Simulation summary

WCl₆ adsorbate on the clean (0001) surface of cobalt (molecular adsorption, coverage 1.19 nm⁻²) was studied in vdW-DF2 (remark: partly dissociated, with a bond stretched by over 18%; at best metastable, as a reacted form is lower in r2SCAN+rVV10), where its shortest Cl-Co bond length between adsorbate and surface equals 2.48 Å.